Computed values

the reaction MoI4(g) + 10/3 SiH3CH3(g) → MoSi2(s) + 4/3 SiI3CH3(g) + 4 H2(g) + 2 CH4(g) was studied in optB88-vdW//rev-vdW-DF2 (remark: this method missed its lab check, putting depositions too far uphill), where its electronic energy of reaction equals -3.59 eV, its ΔG at 200 °C with each gas at 1 bar equals -4.76 eV, its ΔG at 300 °C with each gas at 1 bar equals -4.99 eV and its ΔG at 400 °C with each gas at 1 bar equals -5.24 eV.